First-principles data

ordered HgS0.5Se0.5 in R3m, No. 160, R3m order with 50% unlike pairs | PBEsol+D3 (remark: doubtful: it includes the strain energy of another functional's geometry) | energy relative to the R3m order with 25% unlike pairs 0.092 meV/atom